{"formula": "ordered ZrS0.4Se0.8Te0.8", "sg": "P3m1", "xc": "rev-vdW-DF2", "formation energy per atom [eV atom⁻¹]": -1.24}
{"formula": "RuCl2F6", "sg": "R-3", "xc": "OFR2", "remark": "doubtful: it includes the strain energy of another functional's geometry", "formation energy per atom [eV atom⁻¹]": -1.28}
{"formula": "B2 LaIn", "xc": "MACE-MPA-0 (machine-learned potential)", "formation energy per atom [eV atom⁻¹]": -0.52}
{"formula": "Ta4ZrC4", "sg": "I4/m", "xc": "PET-MAD-S 1.6 (machine-learned potential)", "formation energy per atom [eV atom⁻¹]": -0.79}
{"formula": "LaTaN2O", "sg": "Fmmm", "xc": "DFT (r2SCAN)", "formation energy per atom [eV atom⁻¹]": -2.25}
{"formula": "ordered Ga0.25Al0.75As0.25Sb0.75", "sg": "P3m1", "xc": "DFT (r2SCAN)", "formation energy per atom [eV atom⁻¹]": -0.27}
{"formula": "TiZr2Se3Te2S", "sg": "Cm", "xc": "DFT (LDA)", "remark": "doubtful: it includes the strain energy of another functional's geometry", "formation energy per atom [eV atom⁻¹]": -1.21}
{"formula": "PtSeTe", "sg": "P3m1", "xc": "DFT (LDA)", "remark": "doubtful: it includes the strain energy of another functional's geometry", "formation energy per atom [eV atom⁻¹]": -0.39}
{"formula": "Nb10Ge7", "sg": "P-31m", "xc": "r2SCAN+SOC", "formation energy per atom [eV atom⁻¹]": -0.52}
{"formula": "Sr2PbS3", "sg": "Immm", "xc": "optB88-vdW", "remark": "doubtful: it includes the strain energy of another functional's geometry", "formation energy per atom [eV atom⁻¹]": -1.87}
{"formula": "Ag7Pb3", "sg": "C2/m", "xc": "SevenNet-0 (machine-learned potential)", "formation energy per atom [eV atom⁻¹]": 0.07}
{"formula": "Pt6Ga8Si", "sg": "R-3", "xc": "hybrid DFT (HSE06)", "formation energy per atom [eV atom⁻¹]": -0.73}
{"formula": "KCuH3", "sg": "P63/mmc", "xc": "rVV10", "formation energy per atom [eV atom⁻¹]": -0.05}
{"formula": "V3Re5", "sg": "P4/mmm", "xc": "DFT-PBEsol", "formation energy per atom [eV atom⁻¹]": -0.19}
{"formula": "Ca2PdCuP2", "sg": "P-6m2", "xc": "DFT (r2SCAN)", "formation energy per atom [eV atom⁻¹]": -1.06}
{"formula": "LaMnTiSn2", "sg": "I-4m2", "xc": "DFT-PBEsol", "remark": "doubtful", "formation energy per atom [eV atom⁻¹]": -0.36}
{"formula": "YTiPd6", "sg": "Pmm2", "xc": "DFT-PBEsol", "formation energy per atom [eV atom⁻¹]": -0.68}
{"formula": "MoPt2-type VNi2", "xc": "DFT (LDA)", "remark": "doubtful: it includes the strain energy of another functional's geometry", "formation energy per atom [eV atom⁻¹]": -0.28}
{"formula": "Ti4PbSiN2", "sg": "P2/m", "xc": "TM", "formation energy per atom [eV atom⁻¹]": -1.06}
{"formula": "Cd4SnTe5", "sg": "I4/mmm", "xc": "MACE-MPA-0 (machine-learned potential)", "formation energy per atom [eV atom⁻¹]": -0.31}
{"formula": "NiPd5C2", "sg": "C2", "xc": "r2SCAN+rVV10", "formation energy per atom [eV atom⁻¹]": 0.16}
{"formula": "In5Al3P4Sb4", "sg": "R3m", "xc": "DFT-PBEsol", "formation energy per atom [eV atom⁻¹]": -0.14}
{"formula": "CaPtO3", "sg": "P6_3/mmc", "xc": "hybrid DFT (HSE06)", "remark": "doubtful: it includes the strain energy of another functional's geometry", "formation energy per atom [eV atom⁻¹]": -1.38}
{"formula": "CoPt5Cu4", "sg": "P4/mmm", "xc": "PET-OMat-S (machine-learned potential)", "formation energy per atom [eV atom⁻¹]": -0.13}
{"formula": "VNi7", "sg": "P-6m2", "xc": "DFT (r2SCAN)", "formation energy per atom [eV atom⁻¹]": -0.04}
{"formula": "Mg2ScO4", "sg": "I4/mmm", "xc": "RPA@r2SCAN", "formation energy per atom [eV atom⁻¹]": -2.44}
{"formula": "CrGa", "sg": "P4/nmm", "xc": "RPA@r2SCAN", "formation energy per atom [eV atom⁻¹]": -0.02}
{"formula": "Hf2VNiSi4", "sg": "Pmm2", "xc": "DFT (LDA)", "remark": "doubtful: it includes the strain energy of another functional's geometry", "formation energy per atom [eV atom⁻¹]": -0.44}
{"formula": "ZrVSi2O7", "sg": "C2", "case": "spins ferromagnetic", "xc": "DFT (LDA)", "remark": "doubtful: it includes the strain energy of another functional's geometry", "formation energy per atom [eV atom⁻¹]": -2.98}
{"formula": "LiBa2CuAs2", "sg": "P-6m2", "xc": "DFT-PBEsol", "formation energy per atom [eV atom⁻¹]": -0.87}
{"formula": "VSn3Se8", "sg": "P-3m1", "xc": "vdW-DF-cx", "remark": "doubtful: it includes the strain energy of another functional's geometry", "formation energy per atom [eV atom⁻¹]": -0.43}
{"formula": "C12H4N2Se2", "sg": "P-1", "xc": "rVV10", "formation energy per atom [eV atom⁻¹]": 0.22}